Task: estimate the transition-state theory on r²SCAN+rVV10 result for the reaction O-H* + MoOCl4 → O-MoOCl3* + HCl on aminated m-HfO₂(001) (3.8 μ-NH₂ and 3.8 μ-OH per nm²) (1.06 nm² surface unit cell, gas-phase pressure of 10 Pa) (remark: this method missed its lab check on sticking probabilities; a higher saddle may lie on the way; an unconfirmed saddle; from a constrained structure, not a true saddle; the slab has a lower form; with estimated vibrations).
Answer: log10 of the net turnover frequency in s⁻¹ at 150 °C, neglecting competing reactions 4.2, log10 of the net turnover frequency in s⁻¹ at 250 °C, neglecting competing reactions 4.1, log10 of the net turnover frequency in s⁻¹ at 350 °C, neglecting competing reactions 4.1 and log10 of the net turnover frequency in s⁻¹ at 450 °C, neglecting competing reactions 3.9

Task: estimate the transition-state theory on r²SCAN+rVV10 result for the reaction Ru(chd)(CO)3 → Ru(chd)(CO)2* + CO* (Ru(chd)(CO)3 = tricarbonyl(1,3-cyclohexadiene)ruthenium) at a full inhibitor layer of aniline (bound by aniline → C6H6N* + ½ H2; 4.5 per nm²), less one molecule per cell, on bare TiN(100) (1.78 nm² cell, gas at 10 Pa) (remark: not checked against measurements; a higher saddle may lie on the way; no saddle was found; the product can fall back, so it assumes a further step that takes 1 s; the products lie above the transition state; with estimated vibrations).
Answer: log10 of the net turnover frequency in s⁻¹ at 150 °C, neglecting competing reactions -15.8, log10 of the net turnover frequency in s⁻¹ at 250 °C, neglecting competing reactions -15.7 and log10 of the net turnover frequency in s⁻¹ at 350 °C, neglecting competing reactions -15.6

Q: What does transition-state theory on optB88-vdW//r²SCAN+rVV10 give for the reaction MoO2(acac)2 → C10H13MoO6* + H* (by C-H scission; MoO2(acac)2 = bis(acetylacetonato)dioxomolybdenum) at a full inhibitor layer of acetic acid (bound by AcOH → C2H3O2* + ½ H2; 7.4 per nm²) on bare W(110) surface (1.48 nm² surface unit cell, gas-phase pressure of 10 Pa) (remark: not checked against measurements; from a constrained structure, not a true saddle; the final products' energy is unknown; the inhibitors move aside, over an unknown barrier; with estimated vibrations)?
A: The log10 of the net turnover frequency in s⁻¹ at 150 °C, neglecting competing reactions is -40.9, the log10 of the net turnover frequency in s⁻¹ at 250 °C, neglecting competing reactions is -34.2 and the log10 of the net turnover frequency in s⁻¹ at 350 °C, neglecting competing reactions is -29.7.

Q: What does transition-state theory on r²SCAN+rVV10 give for the reaction O-[C3H9Si]* + HfCl4 → O-HfCl3* + [C3H9Si]Cl at a full inhibitor layer of (dimethylamino)trimethylsilane (bound by SiMe3(NMe2) → SiC3H9* + C2H6N*; 0.7 per nm²) on a-SiO₂ in the dried state (surface concentration of free OH: 1.4/nm²) with Si sites that are strained and exposed (1.45 nm² surface unit cell, gas-phase pressure of 10 Pa) (remark: not checked against measurements; one patch of a glass that a learned potential made; the slab has a lower form; with estimated vibrations)?
A: The log10 of the net turnover frequency in s⁻¹ at 150 °C, neglecting competing reactions is -16.6, the log10 of the net turnover frequency in s⁻¹ at 250 °C, neglecting competing reactions is -13.7 and the log10 of the net turnover frequency in s⁻¹ at 350 °C, neglecting competing reactions is -11.7.